Computed values

Compound, Space group, Theory, Remark, Result, observed
rutile germania, P4_2/mnm, HSEsol, -, calculated E_g 3.46 eV, "optical gap = 5.35 eV (rutile, direct-allowed transition)"
rutile SnO2, P42/mnm, MACE-MPA-0 (machine-learned potential), without LO-TO splitting, highest Γ-point phonon frequency 706 cm-1, "highest zone-centre phonon = 776 cm⁻¹ (rutile, single crystal, B2g, Raman)"